Calculated properties

1. zinc blende gallium(III) phosphide(110) slab (F-43m, #216), film thickness 9.7 Å: GGA-PBE calculated band gap 1.04 eV; vs observed: bulk GaP (F-43m): band gap 2.24 eV (300 K)
2. SnGe (P63/mmc, #194): GGA-PBE ΔE_f 0.20 eV per atom